Calculated properties

Compound  Case  Theory  Distance between the Au-Au neighbours that the load stretches most (at 0% strain) [Å]  Maximum void radius (center to nearest nucleus) at 0% strain [Å]
Tl substituting for Au at the Σ7 (321)[-111] symmetric tilt grain boundary in fcc Au  coverage of 1 Tl per 0.32 nm² of grain boundary, loaded in tension perpendicular to the boundary at 0 K without Poisson contraction, 44-site bicrystal supercell with a smallest lateral dimension of 5.1 Å and boundaries separated by 12 Å, strain referenced to the pristine bicrystal's length  r2SCAN  2.88  2.3